First-principles data

[r2SCAN with HSE06 band edges] BaMgF4 [Cmc21], interstitial Mg, in the growth that favours it most (remark: further charges may be stable): formation energy (EF = Eg/2) = -3.43 eV
[DFT-r2SCAN] AgMg2GaS4(1 1 0) [I-42m], AgGaS2 termination above S, from the bulk band edges: ionization potential (IP) = 6.50 eV
[r2SCAN with HSE06 band edges] LuBiO3 [Pnma], native oxygen interstitial (O_i), in the growth limit that most favours this defect (remark: further charges may be stable): defect formation energy at the valence band maximum (q = 0) = 2.14 eV, defect formation energy at the valence band maximum (q = -2) = 4.01 eV
[DFT-HSE06] polar orthorhombic hafnium dioxide [Pca21], interstitial lithium atom (Li_i) (remark: further charges may be stable): (0/+1) CTL above the VBM = 5.33 eV, (0/+1) CTL below the CBM = 0.75 eV
[DD-RSH-CAM] 4H-SiC [P63mc], Li on C's site, site 2a at 0 0 0.19 (remark: further charges may be stable): ZPL (e⁻ capture at q = +2) = 1.73 eV, E_rel (e⁻ capture at q = +2) = 0.55 eV, average phonon energy ⟨ħω⟩ for electron trapping at a defect of charge +2 = 53 meV, Huang–Rhys factor (lower bound) for electron capture in the +2 charge state = 10.5, classical barrier height Eb for radiationless electron capture at defect charge +2 = 0.63 eV, photoluminescence peak energy for radiative recombination of a conduction-band electron with the defect in charge state +2 = 1.18 eV
[r2SCAN+rVV10] Ba2IrGe [R3m]: vertical distance between the top and bottom atoms of a layer = 4.11 Å, relaxation strain of the exfoliated layer = 1.6 %, basal spacing of the crystal = 8.91 Å, shortest interlayer contact distance d_min = 5.21 Å
[DFT-r2SCAN] GaSbO4 (gallium antimonate) [Cmmm], (0 1 0) facet, O termination above GaSbO2: surface energy per unit area = 0.63 J/m2
[DFT-HSE06] BaZnTe2O7 [Ama2], vacancy on the tellurium sublattice (V_Te), at (0.25, 0.43, 0.25) on the 4b Wyckoff position: (+1/+2) CTL above the VBM = 0.08 eV, (+1/+2) CTL below the CBM = 3.49 eV, (0/+1) CTL above the VBM = 1.61 eV, (0/+1) CTL below the CBM = 1.96 eV
[DFT-r2SCAN] NaH3Se2O6 (sodium trihydrogen selenite) [P21/c], (0 1 1) facet, H termination above Se, O, O and H: surface relaxation Δz of the outer H atoms (relative to the slab center, outward positive) = -1.01 Å
[DD-RSH-CAM] RbH2PO3 [P21/c], O vacancy, site 4e at 0.33 0.13 0.76: (0/+2) CTL above the VBM = 5.21 eV, (0/+2) CTL below the CBM = 5.99 eV
[DFT-r2SCAN] Li7NbO6(11-26) [R3], 2 O termination above Li4NbO, from the bulk band edges: ionization potential (IP) = 5.38 eV
[r2SCAN with HSE06 band edges] orthorhombic lanthanum gallium oxide [Pnma], vacancy on the gallium sublattice (V_Ga) (remark: further charges may be stable): ZPL (e⁻ capture at q = -2) = 4.07 eV, E_rel (e⁻ capture at q = -2) = 1.08 eV, average phonon energy ⟨ħω⟩ for electron trapping at a defect of charge -2 = 48 meV, Huang–Rhys factor (lower bound) for electron capture in the -2 charge state = 22.4, classical barrier height Eb for radiationless electron capture at defect charge -2 = 2.08 eV, photoluminescence peak energy for radiative recombination of a conduction-band electron with the defect in charge state -2 = 2.99 eV